Task: estimate the DFT-HSE06 result for A15 SnTa3 (DFT-r2SCAN optimised crystal structure).
Answer: product of bulk resistivity and electron mean free path, ρ₀λ, for constant mean free path 12.2 ×10⁻¹⁶ Ω m²

Task: estimate the rev-vdW-DF2 result for the H adatom on the mixed Al/Ni-terminated NiAl(110) surface (H at its most stable site, 1.4 atoms/nm²).
Answer: H vib. freq. (fixed host, min. of 3 modes) 430 1/cm, H vib. freq. (fixed host, 2nd highest of 3 modes) 1018 1/cm and ν_max(H) (highest of 3 modes, fixed host) 1078 1/cm

Task: estimate the LAK on r2SCAN geometries result for an O atom (of a hydroxyl; neighbours Ga at 1.90 Å (which has 4 O), Ga at 2.06 Å (5 O); H at 1.002 Å; 1.0 Å from the defect) at an O vacancy holding two H (charge +2; as one H on metal and a hydroxyl; the missing O was bonded to 1 Ga and 2 Zn; nearest metals Ga at 2.1 Å, Zn at 2.2 Å, Zn at 2.5 Å, Zn at 3.3 Å and Ga at 3.9 Å) in low-density a-InGaZnO4 (ρ = 5.53 g/cm³) (remark: such values missed their lab check; a learned potential made the glass; the sign means little, as η is near 1).
Answer: NQCC C_Q for ¹⁷O 4.88 MHz and quadrupolar asymmetry 0.92

Q: What does RPBE give for a single Mo adatom on Cu(111) with In in a quarter of its top layer (remark: the same calculation in r2SCAN+rVV10 missed its lab check on metal adatoms; functionals disagree on its spin; the added element's arrangement is assumed)?
A: The ΔE_ads from the free atom (negative = exothermic) is -2.384 eV.

Q: What does r2SCAN-D4//PBE0-D3(BJ) give for the gas-phase reaction AlMe2(NiPr2) → AlHMe2 + iPrN=CMe2 (remark: not checked against measurements; the saddle lies below the separated products)?
A: The one-step enthalpic barrier at 298 K is 110.9 kJ/mol.

Q: What does DFT-r2SCAN give for ZnO (P63mc) with In on 2.08% of the Zn sites (8.8×10²⁰ cm⁻³) (periodic array of neutral dopants, at the undoped r2SCAN lattice) (remark: not checked against measurements)?
A: The spin–orbit coupling (SOC) contribution to the Fermi level position above the conduction band bottom for rigid-band filling of the pure host to the same electron density is 0.000 eV.

Q: What does scalar-relativistic r2SCAN give for a pair of neutral H and Sn atoms in vacuum (lowest electronic state found, unrestricted calculation)?
A: The excess of α over β electrons at an interatomic distance of 0.6 Å is 3, the excess of α over β electrons at an interatomic distance of 0.7 Å is 3, the excess of α over β electrons at an interatomic distance of 0.8 Å is 3, the excess of α over β electrons at an interatomic distance of 0.9 Å is 1, the excess of α over β electrons at an interatomic distance of 1 Å is 1 and the excess of α over β electrons at an interatomic distance of 1.1 Å is 1.

Q: What does r2SCAN+rVV10//rev-vdW-DF2 give for adsorbed SiBrCl2 on Si-terminated Mo3Si(110) (remark: the same calculation in rev-vdW-DF2 missed its lab check)?
A: The E_f (vs. HCl(g), SiH4(g), HBr(g), H2(g)) is -3.88 eV.

Task: estimate the HSE06-D3(BJ) on r2SCAN+rVV10 geometries result for WSSe on WSe2 (bilayer, AbA CbC, S-W-Se bottom to top) (stacking order: bottom → top, anions: uppercase, in-plane lattices: strained to match) (remark: not checked against measurements).
Answer: electrostatic potential difference (vacuum above minus vacuum below) 687.0 mV

Q: What does RPBE//rev-vdW-DF2 give for the surface reaction Al(CH3)2F_ads → Al(CH3)F_ads + CH3_ads on RuAl(100), Al termination (remark: this method puts whole depositions too far uphill)?
A: The energy of reaction with all species adsorbed separately is 0.32 eV.

Q: What does PBEsol + non-self-consistent spin-orbit coupling on rescaled r2SCAN geometries give for a free-standing 1.75 nm thick (0001) film of molybdenum phosphide (P-6m2) (11-atomic-layer slab, Mo termination on both surfaces, ordered H overlayer adsorbed on the upper one at a coverage of 5.5 atoms/nm², 300 K, current ∥ [11-20]) (remark: not checked against measurements)?
A: The conductance per unit width in the ballistic limit (Fermi energy shifted by -0.2 eV) is 12.8 G₀/nm, the conductance per unit width in the ballistic limit (Fermi energy shifted by -0.1 eV) is 11.9 G₀/nm, the conductance per unit width in the ballistic limit (Fermi energy shifted by +0.1 eV) is 11.5 G₀/nm and the conductance per unit width in the ballistic limit (Fermi energy shifted by +0.2 eV) is 11.8 G₀/nm.

Task: estimate the rev-vdW-DF2//r2SCAN+rVV10 result for the reaction O-H* + HfCl4 → O-HfCl3* + HCl at a full inhibitor layer of (dimethylamino)trimethylsilane (bound by SiMe3(NMe2) + H* → SiC3H9* + C2H7N; 2.0 per nm²) on β-Si3N4(0001) with surface group densities of 6.0 nm⁻² (OH) and 6.0 nm⁻² (NH) (slab cell with a surface area of 1.50 nm²) (remark: not checked against measurements; from a constrained structure, not a true saddle; the slab has a lower form).
Answer: apparent activation energy relative to the separated reactants 1.09 eV, activation energy Ea referenced to the adsorbed state 1.34 eV and transition-state energy difference between the inhibited and uninhibited surfaces (inhibited − uninhibited, each at its best site) 0.79 eV